MnCl₂ (P3̄m1); r2SCAN+rVV10 (remark: not the ground state); total magnetic moment per atom 1.7 μB/atom
Ru₂ZrPb₃O₉ (Cmmm); DFT-PBEsol; total magnetic moment per atom 0.2 μB/atom
MnLi₃F₇ (R3m); PBE+U; total magnetic moment per atom 0.3 μB/atom
NiNaKF₄ (Fmm2), biaxially strained by +2% in the (110) plane; DFT-PBE; total magnetic moment per atom 0.0 μB/atom
TlTiOSe (Pmm2); DFT-HSE06 (remark: doubtful: the k-mesh, or the interpolation on it, may be too coarse); total magnetic moment per atom 0.2 μB/atom
V₂FeAuO₇ (C2), +1.5% biaxial strain parallel to (001), zero out-of-plane strain; DFT-PBE; total magnetic moment per atom 0.5 μB/atom
SnFeGe (Ima2), spins ferromagnetic; DFT-r2SCAN; total magnetic moment per atom 0.6 μB/atom
VSe₂ (P3̄m1); DFT (LDA) (remark: not the ground state); total magnetic moment per atom 0.0 μB/atom